Calculations on the reaction 1/2 I2(g) → I(surface) on clean Rh(100) surface after uptake of 13.9 I atoms/nm² (surface unit cell of 1.15 nm²) with RPBE//r2SCAN+rVV10 (remark: r2SCAN+rVV10 missed its lab check; a rebuilt layer, which a real surface needn't reach; r2SCAN+rVV10's magnetism here may be an artefact) yield an integral reaction energy at this coverage, averaged from zero coverage of -0.65 eV and a coverage-averaged reaction energy, 10.5 nm⁻² → this coverage of 0.24 eV.
With rev-vdW-DF2//r2SCAN+rVV10, we obtain for the reaction O(surface) + 2 HF(g) → 2 F(surface) + H2O(g) on initially bare monoclinic WO3 (001) surface after exchanging 3.7 O nm⁻² for 2 F apiece (surface unit cell of 1.08 nm²) (remark: not checked against measurements; a rebuilt layer, which a real surface needn't reach) an integral reaction energy at this coverage, averaged from zero coverage of -0.75 eV and a coverage-averaged reaction energy, 2.8 nm⁻² → this coverage of -0.91 eV.
With rev-vdW-DF2//r2SCAN+rVV10, we obtain for the reaction HCl(g) → Cl(surface) + 1/2 H2(g) on Si(111)(2×2) + 2.6 Cl/nm², adsorbed on the bare adatom–rest-atom surface (surface unit cell of 1.53 nm²) (remark: r2SCAN+rVV10 missed its lab check on metals; a rebuilt layer, which a real surface needn't reach) an integral reaction energy at this coverage, averaged from zero coverage of -1.78 eV.
With HSE06//r2SCAN+rVV10, we obtain for the reaction O(surface) + 2 HF(g) → 2 F(surface) + H2O(g) on surface obtained from bare a-Al2O3 by exchanging 7.2 O per nm² for 2 F apiece (surface unit cell of 1.11 nm²) (remark: not checked against measurements; a rebuilt layer, which a real surface needn't reach; one patch of a glass that a learned potential made; the slab may be too thin) a coverage-averaged reaction energy, 5.4 nm⁻² → this coverage of -1.22 eV.
With RPBE//r2SCAN+rVV10, we obtain for the reaction HF(g) → HF(surface, split or whole) on fluorinated monoclinic HfO2(001) carrying 7.6 μ-F per nm², after 1.9 HF per nm² have adsorbed (surface unit cell of 1.05 nm²) (remark: not checked against measurements; the starting surface has a lower form) an integral reaction energy at this coverage, averaged from zero coverage of -1.06 eV and a coverage-averaged reaction energy, 0.9 nm⁻² → this coverage of -1.13 eV.
With (RPA+rSE)@PBEsol//r2SCAN+rVV10, we obtain for the reaction H2O(g) → O(surface) + H2(g) on H-terminated Ge(100)-(2×1) (one H on each dimer atom) after adsorption of 0.8 O per nm² (surface unit cell of 1.28 nm²) (remark: r2SCAN+rVV10 missed its lab check on metals) an integral reaction energy at this coverage, averaged from zero coverage of -0.18 eV.
Calculations on the reaction HCl(g) → Cl(surface) + 1/2 H2(g) on clean ZrN(100) surface after uptake of 4.8 Cl atoms/nm² (surface unit cell of 0.84 nm²) with RPBE//r2SCAN+rVV10 (remark: not checked against measurements) yield an integral reaction energy at this coverage, averaged from zero coverage of -1.75 eV.
With rev-vdW-DF2//r2SCAN+rVV10, we obtain for the reaction HF(g) → F(surface) + 1/2 H2(g) on clean Ag(100) surface after uptake of 3.0 F atoms/nm² (surface unit cell of 1.33 nm²) (remark: r2SCAN+rVV10 missed its lab check) an integral reaction energy at this coverage, averaged from zero coverage of 0.06 eV.
Calculations on the reaction OH(surface) + HBr(g) → Br(surface) + H2O(g) on hydroxylated bixbyite Y2O3(111), with 3.1 bridging OH per nm², after replacing 2.1 OH per nm² by Br (1.94 nm² cell) with HSE06//r2SCAN+rVV10 (remark: not checked against measurements) yield an integral reaction energy at this coverage, averaged from zero coverage of -1.01 eV and a coverage-averaged reaction energy, 1.0 nm⁻² → this coverage of -0.80 eV.
With rev-vdW-DF2//r2SCAN+rVV10, we obtain for the reaction H2S(g) → S(surface) + H2(g) on initially bare Cu(100), after adsorbing 3.9 S per nm² (1.01 nm² cell) (remark: r2SCAN+rVV10 missed its lab check) an integral reaction energy at this coverage, averaged from zero coverage of -1.77 eV.
With RPBE//r2SCAN+rVV10, we obtain for the reaction O(g) → O(surface) on 4H-SiC(000-1) with one H on each top C atom, after adsorbing 2.0 O per nm² (surface unit cell of 0.98 nm²) (remark: r2SCAN+rVV10 missed its lab check on metals; a rebuilt layer, which a real surface needn't reach; on the hexagonally stacked one of this polytype's two terraces) an integral reaction energy at this coverage, averaged from zero coverage of -4.59 eV.
With r2SCAN+rVV10, we obtain for the reaction Cl(g) → Cl(surface) on initially bare Au(100), after adsorbing 0.7 Cl per nm² (1.34 nm² cell) (remark: this method missed its lab check) an integral reaction energy at this coverage, averaged from zero coverage of -2.88 eV.
With HSE06//r2SCAN+rVV10, we obtain for the reaction 1/2 Br2(g) → Br(surface) on clean GaAs(110) surface after uptake of 5.9 Br atoms/nm² (surface unit cell of 1.35 nm²) (remark: r2SCAN+rVV10 missed its lab check on metals; a rebuilt layer, which a real surface needn't reach) an integral reaction energy at this coverage, averaged from zero coverage of -1.46 eV and a coverage-averaged reaction energy, 4.4 nm⁻² → this coverage of -1.60 eV.
Calculations on the reaction 1/2 F2(g) → F(surface) on reconstructed clean C54-TiSi2(001) after adsorption of 3.8 F per nm² (surface unit cell of 1.57 nm²) with r2SCAN+rVV10 (remark: not checked against measurements; a rebuilt layer, which a real surface needn't reach) yield an integral reaction energy at this coverage, averaged from zero coverage of -4.60 eV and a coverage-averaged reaction energy, 0.6 nm⁻² → this coverage of -4.57 eV.
Calculations on the reaction NH2(surface) + HF(g) → F(surface) + NH3(g) on β-Si3N4(10-10) with surface densities of 4.5 nm⁻² NH2 and 4.5 nm⁻² NH, following replacement of 4.5 nm⁻² NH2 with F (surface unit cell of 1.32 nm²) with HSE06//r2SCAN+rVV10 (remark: not checked against measurements) yield an integral reaction energy at this coverage, averaged from zero coverage of -1.03 eV and a coverage-averaged reaction energy, 3.0 nm⁻² → this coverage of -0.91 eV.
Calculations on the reaction O(surface) + H2S(g) → S(surface) + H2O(g) on initially bare rutile SnO2(110), after replacing 1.6 O per nm² by S (surface unit cell of 1.29 nm²) with RPA@PBEsol//r2SCAN+rVV10 (remark: not checked against measurements; sensitive to the slab's thickness) yield an integral reaction energy at this coverage, averaged from zero coverage of -0.66 eV.
With r2SCAN+rVV10, we obtain for the reaction NH3(g) → N(surface) + 3/2 H2(g) on initially bare NiSi(010) surface (Pnma, shortest axis b) at an adsorbed N coverage of 3.5 nm⁻² (surface unit cell of 1.13 nm²) (remark: not checked against measurements; a rebuilt layer, which a real surface needn't reach; the starting surface has a lower form) an integral reaction energy at this coverage, averaged from zero coverage of -0.24 eV.
Calculations on the reaction O(surface) + H2S(g) → S(surface) + H2O(g) on initially bare rutile TiO2(110), after replacing 2.6 O per nm² by S (surface unit cell of 1.15 nm²) with HSE06//r2SCAN+rVV10 (remark: not checked against measurements; sensitive to the slab's thickness) yield an integral reaction energy at this coverage, averaged from zero coverage of 0.68 eV and a coverage-averaged reaction energy, 1.7 nm⁻² → this coverage of 0.62 eV.
With r2SCAN+rVV10, we obtain for the reaction OH(surface) + HCl(g) → Cl(surface) + H2O(g) on hydroxylated monoclinic ZrO2(001), with 7.5 bridging OH per nm², after replacing 7.5 OH per nm² by Cl (1.07 nm² cell) (remark: not checked against measurements) an integral reaction energy at this coverage, averaged from zero coverage of 0.06 eV and a coverage-averaged reaction energy, 5.6 nm⁻² → this coverage of 0.12 eV.
With rev-vdW-DF2//r2SCAN+rVV10, we obtain for the reaction OH(surface) + HCl(g) → Cl(surface) + H2O(g) on α-quartz SiO2(10-10) with 7.6 vicinal silanols per nm², after replacing 2.3 OH per nm² by Cl (1.31 nm² cell) (remark: not checked against measurements) an integral reaction energy at this coverage, averaged from zero coverage of 0.46 eV and a coverage-averaged reaction energy, 0.8 nm⁻² → this coverage of 0.44 eV.
Calculations on the reaction 1/2 H2(g) → H(surface) on clean Ir(111) surface after uptake of 11.8 H atoms/nm² (surface unit cell of 0.76 nm²) with r2SCAN+rVV10 (remark: this method missed its lab check) yield an integral reaction energy at this coverage, averaged from zero coverage of -0.57 eV and a coverage-averaged reaction energy, 7.9 nm⁻² → this coverage of -0.58 eV.
With RPBE//r2SCAN+rVV10, we obtain for the reaction HCl(g) → Cl(surface) + 1/2 H2(g) on W(110) with 14.2 Cl atoms per nm² coadsorbed with a pre-existing (2×1) half monolayer of O in three-fold hollow sites (surface unit cell of 1.13 nm²) (remark: r2SCAN+rVV10 missed its lab check; a rebuilt layer, which a real surface needn't reach) an integral reaction energy at this coverage, averaged from zero coverage of -0.10 eV.
Calculations on the reaction NH3(g) → N(surface) + 3/2 H2(g) on N-covered CoSi2(111), Si-Co-Si trilayer terminated (0.9 N per nm², starting from the bare surface) (surface unit cell of 1.10 nm²) with RPBE//r2SCAN+rVV10 (remark: not checked against measurements; a rebuilt layer, which a real surface needn't reach; r2SCAN+rVV10's magnetism here may be an artefact) yield an integral reaction energy at this coverage, averaged from zero coverage of 1.19 eV.
With r2SCAN+rVV10, we obtain for the reaction H2O(g) → O(surface) + H2(g) on clean InP(110) surface after uptake of 0.7 O atoms/nm² (surface unit cell of 1.47 nm²) (remark: this method missed its lab check on metals; this coverage is unstable against its neighbours, or a lower structure was missed) an integral reaction energy at this coverage, averaged from zero coverage of 0.78 eV.
Calculations on the reaction 1/2 Cl2(g) → Cl(surface) on clean Si0.5Ge0.5(100)-p(2×2) with asymmetric dimers after uptake of 1.6 Cl/nm² (surface unit cell of 1.23 nm²) with RPBE//r2SCAN+rVV10 (remark: r2SCAN+rVV10 missed its lab check on metals; one random arrangement of the alloy) yield an integral reaction energy at this coverage, averaged from zero coverage of -2.10 eV.
Calculations on the reaction O(surface) + 2 HBr(g) → 2 Br(surface) + H2O(g) on initially bare tetragonal SrTiO3(001), TiO2-ended, after replacing 0.8 O per nm² by 2 Br each (1.21 nm² cell) with rev-vdW-DF2//r2SCAN+rVV10 (remark: not checked against measurements) yield an integral reaction energy at this coverage, averaged from zero coverage of -1.98 eV.
With rev-vdW-DF2//r2SCAN+rVV10, we obtain for the reaction O(surface) + 2 HCl(g) → 2 Cl(surface) + H2O(g) on initially clean Cu2O(111) with 0.8 nm⁻² of O replaced, each by 2 Cl (surface unit cell of 1.24 nm²) (remark: not checked against measurements; a rebuilt layer, which a real surface needn't reach; its electronic state is in doubt) an integral reaction energy at this coverage, averaged from zero coverage of -3.03 eV.
Calculations on the reaction HF(g) → F(surface) + 1/2 H2(g) on clean Nb(110) surface after uptake of 9.8 F atoms/nm² (surface unit cell of 0.92 nm²) with r2SCAN+rVV10 (remark: this method missed its lab check) yield an integral reaction energy at this coverage, averaged from zero coverage of -2.33 eV.
With RPBE//r2SCAN+rVV10, we obtain for the reaction 1/2 N2(g) → N(surface) on clean Ru(10-10) surface after uptake of 8.7 N atoms/nm² (surface unit cell of 0.92 nm²) (remark: r2SCAN+rVV10 missed its lab check; r2SCAN+rVV10's magnetism here may be an artefact) an integral reaction energy at this coverage, averaged from zero coverage of -0.16 eV and a coverage-averaged reaction energy, 6.5 nm⁻² → this coverage of 0.04 eV.
With RPBE//r2SCAN+rVV10, we obtain for the reaction H(surface) + HCl(g) → Cl(surface) + H2(g) on diamond(100)-(2×1), with one H on each dimer atom, after replacing 11.9 H per nm² by Cl (1.01 nm² cell) (remark: r2SCAN+rVV10 missed its lab check on metals) an integral reaction energy at this coverage, averaged from zero coverage of 1.97 eV and a coverage-averaged reaction energy, 7.9 nm⁻² → this coverage of 3.59 eV.
Calculations on the reaction HCl(g) → Cl(surface) + 1/2 H2(g) on clean Ta(110) surface after uptake of 13.0 Cl atoms/nm² (surface unit cell of 0.92 nm²) with rev-vdW-DF2//r2SCAN+rVV10 (remark: r2SCAN+rVV10 missed its lab check) yield an integral reaction energy at this coverage, averaged from zero coverage of -1.75 eV.